With r²SCAN, we obtain for Y5Ga3 in C2/m a formation enthalpy of -0.6 eV/atom.
With r²SCAN, we obtain for Mg9Pd2Pb in P4/mmm a formation enthalpy of -0.3 eV/atom.
With r2SCAN+rVV10, we obtain for BiSbI2 in C2/m a formation enthalpy of -0.3 eV/atom.
With r2SCAN+rVV10, we obtain for KMo3HTe3 in P63/m a formation enthalpy of -0.4 eV/atom.
Calculations on CaTaO2N in P212121 with r2SCAN+rVV10 yield a formation enthalpy of -2.7 eV/atom.
With r2SCAN+rVV10, we obtain for Ge3Te2Cl2 in R-3m a formation enthalpy of -0.3 eV/atom.
Calculations on NiPo2Cl in R-3m with r²SCAN yield a formation enthalpy of -0.4 eV/atom.
With r2SCAN+rVV10, we obtain for Ca2GaN in Cmcm a formation enthalpy of -0.8 eV/atom.
Calculations on Lu3Al2F15 in P-1 with r²SCAN yield a formation enthalpy of -4.1 eV/atom.
With r2SCAN+rVV10, we obtain for KMgP in P4/nmm a formation enthalpy of -0.8 eV/atom.
Calculations on BaNiO2 in Cmcm with r2SCAN+U yield a formation enthalpy of -2.0 eV/atom.
Calculations on TaH2 in Pnma with r²SCAN yield a formation enthalpy of -0.1 eV/atom.